Calculated properties

MoNiSi, slab cut parallel to the (110) plane, about 10 Å thick (on the ordered crystal's own axes), with Cr for the outermost Mo
functional: r2SCAN
work function: 4.61 eV

SnSi in I$\bar{4}$m2, #119, (100) facet, 16.1 Å film
functional: PBE+SOC
work function: 4.13 eV

CoNiF4 in Cmmm, (010) surface, 10.0 Å film
functional: PBE
work function: 5.92 eV

In, (0001) film, about 14 Å thick, with Bi for the outermost In
functional: PBEsol
work function: 4.00 eV

PdNi in R-3m, (11-20) surface, 6.7 Å film
functional: PBEsol
work function: 4.39 eV

Pt2Mo-type VNi2 in Immm, (010) surface, 8.8 Å film
functional: PBEsol
work function: 4.63 eV

TaAsBr in R3m, #160, two-dimensional (2D) nanosheet, 2 layers
functional: PBE+rVV10L
remark: doubtful
work function: 3.91 eV

Y$_{2}$AlSi$_{2}$ in Immm, #71, (100) facet, 4.1 Å film
functional: LDA
work function: 3.80 eV